Task: estimate the r2SCAN+rVV10 with HSE06 band edges result for the MgTe(11-20)/ZnO(11-20) heterojunction.
Answer: VBO (film − the substrate) 1.58 eV and CBO (film − the substrate) 2.17 eV

Task: estimate the HSE06 with r2SCAN's spin-orbit shift result for the 2D heterostructure PtS2/PbI2.
Answer: calculated band gap of the bottom layer 2.54 eV and calculated band gap of the top layer 2.62 eV

Measurements on C on HfO2 find a Schottky barrier for electrons of 2.05 eV (graphene contact). Measurements on the interface of C with HfO2 find a valence band offset of 2.6 eV (C's edge is the higher, 120 C ALD film on H-terminated diamond).
Task: estimate the r2SCAN+rVV10 with HSE06 band edges result for P42/nmc HfO2(001) on Fd-3m C(100), fit 4.
Answer: VBO (film − the substrate) -3.22 eV and CBO (film − the substrate) -2.22 eV

Q: What does r2SCAN+rVV10 give for Cmmm Nb5B6(010) on Fm-3m Rh2P(110)?
A: The work of interfacial separation is 4.23 J m⁻², the smallest cross-interface atomic separation is 2.21 Å and the Φ(film) − Φ(substrate) is -1.05 eV.

Q: What does r2SCAN+rVV10 with HSE06 band edges give for the Lu2O3(110)/NdAlO3(11-20) heterojunction (remark: 4f levels left out)?
A: The VBO (film − the substrate) is 0.183 eV and the CBO (film − the substrate) is 0.222 eV.

Task: estimate the r2SCAN+rVV10 result for Fd-3m Si(100) on I-42d CuPN2(101).
Answer: work of interfacial separation 2.65 J m⁻², smallest cross-interface atomic separation 1.72 Å and dipole potential step across the interface -0.454 eV

Q: What does r2SCAN+rVV10 give for the CaPdF6(01-12)/GaP(110) interface?
A: The work of interfacial separation is 0.981 J m⁻², the smallest cross-interface atomic separation is 1.62 Å and the dipole potential step across the interface is 0.787 eV.

Q: What does r2SCAN+rVV10 give for the Mo3Ge(100)/TiN(100) interface?
A: The work of interfacial separation is 2.50 J m⁻², the smallest cross-interface atomic separation is 2.05 Å and the Φ(film) − Φ(substrate) is 1.14 eV.

Q: What does r2SCAN+rVV10 with HSE06 band edges give for the Cs2TeCl6(100)/orthorhombic BiVO4(010) heterojunction?
A: The VBO (film − the substrate) is 1.39 eV and the CBO (film − the substrate) is 1.02 eV.

Task: estimate the r2SCAN+rVV10 with HSE06 band edges result for the 2D heterostructure SnSe2/phosphorene (remark: unreliable, as it has next to no gap).
Answer: CBO (top layer − the bottom layer) -1.08 eV

Q: What does r2SCAN+rVV10 give for Cmcm CsCuO(110) on 4H SiC(10-10)?
A: The work of interfacial separation is 0.367 J m⁻², the smallest cross-interface atomic separation is 3.35 Å and the dipole potential step across the interface is -2.56 eV.

Task: estimate the r2SCAN+rVV10 result for the CuAlSe2(110)/Si(100) interface, fit 3.
Answer: work of interfacial separation 1.03 J m⁻², smallest cross-interface atomic separation 2.25 Å and dipole potential step across the interface -0.134 eV